DFT results

We ran DFT (r2SCAN) on O-deficient site (V_O) with added Cl close to the a-HfO<sub>2</sub>/a-In<sub>2</sub>O<sub>3</sub> interface (2.0 Å into the a-HfO<sub>2</sub> from interface 1) (remark: one site in one model; includes a wider rearrangement of the stack; the same calculation in HSE06 missed its lab check) and found that its Fermi level above the amorphous In<sub>2</sub>O<sub>3</sub> VBM at which charge states +3 and +1 have equal formation energy is 0.60 eV.